Simulation summary

Formula, Symmetry, Method, Result, measured
tetragonal CaPd5Zr4, "P4/mmm, #123", r2SCAN, states at the Fermi level per eV per atom of its element (Ca 3d) 0.35; states at the Fermi level per eV per atom of its element (Zr 4d) 1.22; states at the Fermi level per eV per atom of its element (Pd 4d) 0.24, -
monoclinic C3Ca2Fe2, "C2/m, #12", r2SCAN, "electrons per atom (filled shells, Fe 3d) 6.8; band centre from the Fermi level (filled shells, Fe 3d) -2.83 eV; electrons per atom (filled shells, C 2p) 3.5; band centre from the Fermi level (filled shells, C 2p) -3.87 eV", -
cubic MnRhSiTi, "F-43m, #216", r2SCAN, net moment 0.00 μB per atom, -
rhombohedral HHfISe, "R3m, #160", r2SCAN+rVV10, field gradient Vzz (Hf) 3.57 ×10²¹ V/m²; field gradient's asymmetry (Hf) 0.00; quadrupole coupling size (Hf) 291 MHz; highest NQR line (Hf) 62.4 MHz; field gradient Vzz (H) -0.54 ×10²¹ V/m²; field gradient's asymmetry (H) 0.00, -
monoclinic AuClCs4H2, "P2/m, #10", r2SCAN+rVV10, theoretical least direct gap 2.42 eV; theoretical band gap with spin-orbit coupling 2.35 eV, -
monoclinic Ir7Ni3, "C2/m, #12", r2SCAN, plasma frequency 5.03 eV; rms Fermi velocity 3.67 ×10⁵ m/s; resistivity times mean free path 7.96 ×10⁻¹⁶ Ω m²; lowest plasma frequency 4.15 eV; highest plasma frequency 5.75 eV; resistivity times mean free path along best axis 6.31 ×10⁻¹⁶ Ω m², -
monoclinic AgF6Pd2, "C2/m, #12", r2SCAN, gap slope with pressure -37.2 meV/GPa; theoretical gap slope with log volume 0.57 eV; theoretical least direct gap slope with log volume 0.64 eV; log moment slope with log volume 0.17; hydrostatic bulk modulus 15.4 GPa, -
YbYGe2O7, C2, r2SCAN, field gradient Vzz (Y) 10.2 ×10²¹ V/m²; field gradient's asymmetry (Y) 0.69; field gradient Vzz (Ge) 6.16 ×10²¹ V/m²; field gradient's asymmetry (Ge) 0.22; quadrupole coupling size (Ge) 29.2 MHz; highest NQR line (Ge) 4.84 MHz, -
tetragonal Ag3Ca2Ga4Mg, "P-4m2, #115", r2SCAN, interband ε2 (0.5 eV) 86; interband ε2 (0.75 eV) 41; interband ε2 (1 eV) 25; interband ε2 (1.25 eV) 15; interband ε2 (1.5 eV) 16; interband ε2 (2 eV) 6.3, -
cubic AuCuPd2, "Fm-3m, #225", r2SCAN, nearest neighbours (Pd–Au) 2.69 Å; nearest neighbours (Pd–Cu) 2.69 Å, -
tetragonal CaSr4Te5, "I4/mmm, #139", r2SCAN+rVV10, distance to the next valence band 0.00 eV, -
hexagonal Al3CoHf2, "P63/mmc, #194", r2SCAN, unscreened plasma energy of free electrons 2.77 eV; least unscreened plasma energy over polarisations 2.38 eV; lowest plasmon 17.98 eV; sunlight absorbed by an opaque piece 45 %; daylight through a 10 nm film 21 %; width of hyperbolic range 0.00 eV, -
FeNiPd, I4mm, r2SCAN, resistivity times mean free path along worst axis 15.0 ×10⁻¹⁶ Ω m²; spin polarisation of current 41 %, -
CoNiRhPt, I-4m2, r2SCAN, log moment slope with log volume 0.48; hydrostatic bulk modulus 229 GPa, -
Pd3Bi2S2, C2/m, r2SCAN, unscreened plasma energy of free electrons 3.59 eV; least unscreened plasma energy over polarisations 2.83 eV; lowest plasmon 18.37 eV; sunlight absorbed by an opaque piece 46 %; daylight through a 10 nm film 27 %; width of hyperbolic range 0.00 eV, -
trigonal AgCr2K3O8, "P-3m1, #164", r2SCAN shifted to the HSE06 gap, onset of direct absorption at 1 per μm 3.71 eV; theoretical onset above band gap 0.03 eV; onset of direct absorption at 10 per μm 3.77 eV; direct absorption at 589 nm 0.00 per μm; efficiency of an ideal solar cell 0.5 μm thick by direct absorption 0.5 %, -
tetragonal Br2ClFrHg, "P4/mmm, #123", HSE06, theoretical band gap 0.00 eV, -
SmScGe, I4/mmm, r2SCAN, resistivity times mean free path along worst axis 71.0 ×10⁻¹⁶ Ω m²; spin polarisation of current 67 %, -
monoclinic La4RhSSe2, "P2/m, #10", r2SCAN+rVV10, absorption of a small sphere in water (400 to 700 nm) 15 μm²/μm³; absorption of a small sphere in water (700 to 1350 nm) 12 μm²/μm³, -
Ba3PdBi2, Pnma, r2SCAN shifted to the HSE06 gap + spin-orbit coupling, refractive index at long wavelengths 3.73; electronic permittivity 13.9; refractive index at 589 nm 3.56; birefringence at long wavelengths 0.300; birefringence at 589 nm 0.229; onset of direct absorption at 1 per μm 0.53 eV, -
tetragonal Ba5Pd2Sb, "I4/mcm, #140", r2SCAN, energy of formation -0.70 eV per atom, -
cubic Cr2Ge3Mn3O12, "Ia-3d, #230", r2SCAN+U, shear modulus 67.8 GPa; Young's modulus 177 GPa; Poisson ratio 0.30; density 5.16 g/cm³; hydrostatic bulk modulus 151 GPa; universal anisotropy index 0.04, "density 5.197 g/cm³ (garnet, X-ray density)"
monoclinic S3TiV, "P21/m, #11", r2SCAN, elastic constant (C46) 15.3 GPa, -
Rb2Ni2PoO6, C2/m, r2SCAN+U, energy above hull 5 meV/atom; density 5.92 g/cm³; formation energy with spin-orbit coupling -1.229 eV/atom, -